a-HfO2 with a surface OH coverage of 6.7 per nm², reaction O-H* + Si(nPr)Cl3 → O-Si(nPr)Cl2* + HCl (Si(nPr)Cl3 = trichloro(propyl)silane), 1.19 nm² cell by optB88-vdW//r2SCAN+rVV10 (remark: not checked against measurements; one patch of a glass that a learned potential made; other bonds change too) -> energy change of reaction from isolated reactants to adsorbed products -1.22 eV, E(separated products) − E(separated reactants) -0.90 eV, by-product desorption energy 0.32 eV
bare TiN(100) slab, reaction Co(CO)3(NO) → Co(CO)3* + NO*, 1.16 nm² cell by RPBE//r2SCAN+rVV10 (remark: r2SCAN+rVV10 missed its lab check on barriers; its electronic state is in doubt; the adsorbed molecule has a nearly broken bond; the saddle may be that of another motion) -> E_TS − E_IS, with the adsorbed state as initial state (IS) 0.92 eV
a-SiO2 with a surface OH coverage of 4.1 per nm², reaction O-H* + Ru(acac)3 → O-Ru(acac)2* + Hacac (Ru(acac)3 = tris(acetylacetonato)ruthenium) at a full inhibitor layer of bis(dimethylamino)dimethylsilane (bound by SiMe2(NMe2)2 + H* → SiC4H12N* + C2H7N; 2.1 per nm²), less one molecule per cell,, 1.45 nm² cell, gas at 10 Pa by transition-state theory on HSE06-D3(BJ)//r2SCAN+rVV10 (remark: not checked against measurements; one patch of a glass that a learned potential made; the reference layer relaxed to a lower form; the slab has a lower form; with estimated vibrations) -> log10 of the rate coefficient for desorption of the gaseous product in s⁻¹ at 250 °C 9.4